First-principles data

crystal; space group; system; theory; remark; density of states within about 0.2 eV of the Fermi level [states/eV per atom]
oP10-FeB4; -; (010) in-plane biaxial strain of +3%; vdW-DF-C09; -; 0.317
A15 V3Sb; Pm-3n; -; PBE; doubtful; 0.592